| Formula | Symmetry | System | Theory | Remark | Result |
|---|---|---|---|---|---|
| orthorhombic intermetallic Ca2Zn3Ga4Sn | C222, #21 | Cd_Zn (8-fold site), 1 of 9 replaced | DFT-PBEsol | - | density of states N(E) averaged over approximately E_F ± 0.4 eV 0.256 states/eV per atom |
| trigonal KGeVCl6 | P312, #149 | - | r²SCAN+rVV10 | - | magnetic moment 0.22 μ_B/atom |
| Ti2TaMn | P4/mmm | (110) surface, 16.8 Å film | HISS | - | work function Φ 4.39 eV |
| tetragonal intermetallic Pt3Ni2Au | P4/mmm, #123 | - | DFT-PBEsol | without LO-TO splitting | highest Γ-point phonon frequency 247 cm-1 |
| RhIn2 | I4/mcm | - | DFT-PBEsol | - | calculated E_gap 0.00 eV |
| SnPb5S3TeSe2 | Cm | - | DFT-HSE06 | doubtful: it includes the strain energy of another functional's geometry | mixing enthalpy with respect to Cm SnPb5S3Te3 and Cm SnPb5S3Se3 1.258 meV/atom |
| Ta8Pt | I4/mmm | (100) surface, 19.2 Å film | DFT-HSE06 | - | density of states N(E) averaged over approximately E_F ± 0.2 eV 0.657 states/eV per atom |
| AgInTiS3 | Cmcm | (010) surface, 15.1 Å film | HISS | - | ionisation energy 4.61 eV |
| (110) tetragonal intermetallic AuZn4Ga surface | P4/mmm, #123 | film thickness 9.7 Å | HISS | - | calculated E_gap 0.00 eV |
| orthorhombic intermetallic Ba2Ag3GaAl4 | C222, #21 | Ca_Ba, 1 of 6 replaced | PET-OMat-S (machine-learned potential) | - | substitution energy -0.01 eV |
| orthorhombic hafnium zirconium oxide (HfZr2O) | Pnna, #52 | neutral Zr_i, supercell of 32 atoms | DFT (LDA) | - | density of states N(E) averaged over approximately E_F ± 0.4 eV 0.645 states/eV per atom |
| Sc2AuGa3 | P3m1 | neutral Au vacancy, 36-atom cell | DFT-PBEsol | - | density of states N(E) averaged over approximately E_F ± 0.4 eV 0.453 states/eV per atom |
| tetragonal intermetallic Y3ZnAl2 | P4/mmm, #123 | - | DFT-r2SCAN | - | unit-cell edge length a 3.562 Å; c lattice constant 10.93 Å |
| Heusler AlCo2Nb | - | W_Nb, 1 of 8 replaced | DFT-r2SCAN | - | density of states N(E) averaged over approximately E_F ± 0.4 eV 0.205 states/eV per atom; spin polarization near E_F 93.25 %; total magnetization of the cell 17 μB; maximum spin magnetic moment on a single atom 1.232 μB |
| orthorhombic CuLaCaSe2Te | Cmcm, #63 | Mg_Cu, 1 of 6 replaced | r²SCAN+rVV10 | - | substitution energy -0.19 eV |
| (100) tetragonal intermetallic SrHfPt surface | P4/nmm, #129 | film thickness 4.7 Å | DFT-PBEsol | - | work function Φ 2.50 eV |